Computed values

At the GGA-PBEsol level, a single layer of SnS-type SnS (at -1% biaxial strain, in a form that is relaxed from a start with the two planes slid opposite ways, and the metals close together between the chalcogens, on the polar form's lattice) (remark: not checked against measurements) shows an E − E_polar of 453.33 meV per 4-atom cell.
According to DFT-LDA, a single layer of SnS-type SnGeSSe with Ge and Se in the upper sublayer and Sn and S in the lower sublayer (with the polar displacement turned along the zigzag axis, on the polar form's lattice) (remark: not checked against measurements) has an E − E_polar of 12.86 meV per 4-atom cell.
At the DFT-LDA level, Janus monolayer Si2SSe of SnS type with Si–S in the top sublayer and Si–Se in the bottom sublayer (in a form that is relaxed from a start with the two planes slid opposite ways, and the metals close together between the chalcogens, on the polar form's lattice) (remark: not checked against measurements; the gap closes away from the polar form, so it's sensitive to the k-mesh; the gap closes, so it's sensitive to the k-mesh) shows an E − E_polar of -865.70 meV per 4-atom cell.
At the r²SCAN level, SnS-structured monolayer SnTe (at +4% biaxial strain, in a form that is relaxed from a start with the two planes slid opposite ways, and the metals close together between the chalcogens, on the polar form's lattice) (remark: not checked against measurements) shows an E − E_polar of 132.44 meV per 4-atom cell.
At the DFT-LDA level, Janus monolayer SiGeS2 of SnS type with Si–S in the top sublayer and Ge–S in the bottom sublayer (in a form that is relaxed from a start with the two planes slid opposite ways, and the metals close together between the chalcogens, on the polar form's lattice) (remark: not checked against measurements; the gap closes away from the polar form, so it's sensitive to the k-mesh) shows an E − E_polar of -397.22 meV per 4-atom cell.
At the r²SCAN+rVV10 level, SnS-structured monolayer SiSe (in a form that is relaxed from a start with the two planes slid opposite ways, and the metals close together between the chalcogens, on the polar form's lattice) (remark: not checked against measurements; the gap closes away from the polar form, so it's sensitive to the k-mesh; the gap closes, so it's sensitive to the k-mesh) shows an E − E_polar of -524.81 meV per 4-atom cell.
According to r²SCAN, an SnS-type monolayer of PbSnS2 (Sn and S above, Pb and S below) (in a form with the polar displacement turned along the zigzag axis, on the polar form's lattice) (remark: not checked against measurements) has an E − E_polar of 42.57 meV per 4-atom cell.
At the DFT-LDA level, a single layer of SnS-type SnGeSeTe with Ge and Se in the upper sublayer and Sn and Te in the lower sublayer (with the polar displacement turned along the zigzag axis, on the polar form's lattice) (remark: not checked against measurements; the gap closes away from the polar form, so it's sensitive to the k-mesh) shows an E − E_polar of 106.61 meV per 4-atom cell.
At the r²SCAN+rVV10 level, an SnS-type monolayer of GeSe (at -2% strain along the zigzag axis with the other axis held, in a form that is relaxed from a start with the two planes slid opposite ways, and the metals close together between the chalcogens, on the polar form's lattice) (remark: not checked against measurements; the gap closes away from the polar form, so it's sensitive to the k-mesh) shows an E − E_polar of -69.50 meV per 4-atom cell.
At the GGA-PBEsol level, Janus monolayer SnGeTe2 of SnS type with Ge–Te in the top sublayer and Sn–Te in the bottom sublayer (in a form that is relaxed from a start with the two planes slid opposite ways, and the metals close together between the chalcogens, on the polar form's lattice) (remark: not checked against measurements) shows an E − E_polar of 112.96 meV per 4-atom cell.
At the r²SCAN+rVV10 level, a single layer of SnS-type PbSnSSe with Sn and S in the upper sublayer and Pb and Se in the lower sublayer (lowest of a structure search in a 2×2 supercell, clamped to the polar lattice, symmetry P1) (remark: not checked against measurements; only roughly relaxed, and may have returned to the polar or another known form) shows an E − E_polar of -11.00 meV per 4-atom cell, a magnitude of the potential step across it of 0.74 V and a thickness d (outermost atomic plane to outermost atomic plane) of 2.94 angstrom.
At the r²SCAN+rVV10 level, a single layer of SnS-type SnSiSSe with Si and S in the upper sublayer and Sn and Se in the lower sublayer (paraelectric reference structure, own optimized lattice constants) (remark: not checked against measurements; the gap closes away from the polar form, so it's sensitive to the k-mesh) shows an E − E_polar of 454.72 meV per 4-atom cell.